Simulation summary

Crystal	Theory	Remark	Activation energy for migration of the Cl–vacancy pair on Cu sites [eV]
Cl diffusion in bulk fcc Cu	DFT-r2SCAN	this method missed its lab check	1.16